Computed values

We ran PBEsol on NaAuS2 (Pmmm) (remark: without LO-TO splitting) and found that its highest zone-center phonon is 332 cm⁻¹. We ran r²SCAN on HfZr4 (Immm) (remark: doubtful: the cells may differ in a second way, such as a distortion that only some of them made, so their differences needn't come from the stated change; without LO-TO splitting) and found that its highest zone-center phonon is 167 cm⁻¹. We ran r²SCAN on Hf3Au (Pm-3n) (remark: without LO-TO splitting) and found that its highest zone-center phonon is 210 cm⁻¹. When IrRh5Ni3 (P31m) (cell parameters taken from Co5IrNi3) is calculated with PET-OMat-S (machine-learned potential) (remark: without LO-TO splitting), the highest zone-center phonon is 345 cm⁻¹. When PtH2Br2 (Cmmm) is calculated with rVV10 (remark: without LO-TO splitting), the highest zone-center phonon is 1930 cm⁻¹. We ran PBEsol on rhombohedral BiAlO3 (+2.4% biaxial strain in (11-20), no Poisson relaxation) (remark: without LO-TO splitting) and found that its highest zone-center phonon is 685 cm⁻¹. We ran PBEsol on ScZrRuFe (F-43m) (-1.5% equibiaxial strain in (001)) (remark: without LO-TO splitting) and found that its highest zone-center phonon is 276 cm⁻¹. When BrCl (Cmcm) (-1% biaxial strain in the (100) plane) is calculated with r2SCAN+D3(BJ) (remark: doubtful: it relaxed to a cell whose proportions differ from the given one's by over 8%; without LO-TO splitting), the highest zone-center phonon is 279 cm⁻¹. When In4TeSe2S (Cm) (-4.5% biaxial strain in (100), no Poisson relaxation) is calculated with r2SCAN+D3(BJ) (remark: without LO-TO splitting), the highest zone-center phonon is 297 cm⁻¹. When Hg2SeTe (R3m) (cell parameters taken from Cd2SeTe) is calculated with r²SCAN (remark: without LO-TO splitting), the highest zone-center phonon is 171 cm⁻¹. We ran PBEsol on NaLuO2 (P63/mmc) (+2% strain applied along the [1-100] axis) (remark: without LO-TO splitting) and found that its highest zone-center phonon is 498 cm⁻¹. When SrHOI (P63mc) (under 1.5 GPa pressure) is calculated with r2SCAN+D4 (remark: without LO-TO splitting), the highest zone-center phonon is 3717 cm⁻¹.